According to DFT-PBEsol, Sn4Ge6S2Te5Se3 (space group Pm) has a ΔE_mix vs. R3m Sn2Ge3SSe4 and R3m Sn2Ge3STe4 of 13.78 meV/atom.